Calculated properties

amorphous 2:1:2 indium-gallium-zinc oxide, Ga atom (bonded to 4 O at 1.83 to 1.85 Å), pristine, quenched model 3
functional: r2SCAN
remark: such values missed their lab check; a learned potential made the glass
⁷¹Ga quadrupole coupling C_Q (eQV_zz/h): -11.2 MHz
η (EFG): 0.84

low-density amorphous InGaZnO4 (5.24 g/cm³), Ga atom (bonded to 4 O at 1.79 to 1.87 Å), pristine, quenched model 2
functional: HSE06 on r2SCAN geometries
remark: such values missed their lab check; a learned potential made the glass
⁷¹Ga quadrupole coupling C_Q (eQV_zz/h): -20.6 MHz

glassy Ga2O3, Ga atom (bonded to 4 O at 1.83 to 1.89 Å) (the lower in coupling of 2 such), pristine, quenched model 3
functional: r2SCAN
remark: such values missed their lab check; a learned potential made the glass
⁷¹Ga quadrupole coupling C_Q (eQV_zz/h): -15.2 MHz
η (EFG): 0.44

amorphous 1:2:1 indium-gallium-zinc oxide, Ga atom (bonded to 4 O; 3.19 Å from the defect) at interstitial H (charge -1; as H on metal; nearest metals Zn at 1.6 Å, Ga at 1.8 Å, In at 3.1 Å, Ga at 3.2 Å and Ga at 3.2 Å)
functional: HSE06 on r2SCAN geometries
remark: such values missed their lab check; a learned potential made the glass; usually not the lowest form at this charge
⁷¹Ga quadrupole coupling C_Q (eQV_zz/h): -9.9 MHz

amorphous 1:4:1 indium-gallium-zinc oxide, Ga atom (bonded to 4 O; 3.35 Å from the defect) at interstitial H (charge -1; as H on metal; nearest metals Ga at 1.6 Å, Ga at 2.2 Å, Ga at 3.2 Å, Ga at 3.3 Å and In at 3.4 Å)
functional: LAK on r2SCAN geometries
remark: such values missed their lab check; a learned potential made the glass; usually not the lowest form at this charge; includes a lasting rearrangement of the glass; the sign means little, as η is near 1
⁷¹Ga quadrupole coupling C_Q (eQV_zz/h): 7.7 MHz

amorphous 1:1:2 indium-gallium-zinc oxide, Ga atom (bonded to 4 O; 3.65 Å from the defect) at an O vacancy holding one H (charge -1; as H on metal; the missing O was bonded to 2 Ga and 1 Zn; nearest metals In at 1.8 Å, Zn at 2.1 Å, Ga at 2.7 Å, In at 3.0 Å and Ga at 3.1 Å)
functional: HSE06 on r2SCAN geometries
remark: such values missed their lab check; a learned potential made the glass; it may ionize in a larger cell; metals trap two of the electrons, and in HSE06 such forms are almost never as stable as charge +1
⁷¹Ga quadrupole coupling C_Q (eQV_zz/h): -34.0 MHz

amorphous 1:1:4 indium-gallium-zinc oxide, Ga atom (bonded to 4 O; to 5 O without the defect; 2.28 Å from the defect) at an O vacancy (charge +2; the missing O was bonded to 1 In, 1 Ga and 2 Zn; nearest metals Zn at 1.7 Å, Zn at 2.1 Å, Ga at 2.3 Å, In at 2.7 Å and Zn at 3.1 Å)
functional: LAK on r2SCAN geometries
remark: such values missed their lab check; a learned potential made the glass; the sign means little, as η is near 1
⁷¹Ga quadrupole coupling C_Q (eQV_zz/h): -20.8 MHz

amorphous 1:3:2 indium-gallium-zinc oxide, Ga atom (bonded to 5 O; 3.17 Å from the defect) at an O vacancy holding one H (charge -1; as H on metal; the missing O was bonded to 3 Ga; nearest metals Ga at 1.6 Å, Ga at 1.8 Å, Ga at 2.1 Å, Ga at 3.4 Å and Ga at 3.6 Å)
functional: HSE06 on r2SCAN geometries
remark: such values missed their lab check; a learned potential made the glass; metals trap two of the electrons, and in HSE06 such forms are almost never as stable as charge +1
⁷¹Ga quadrupole coupling C_Q (eQV_zz/h): -25.8 MHz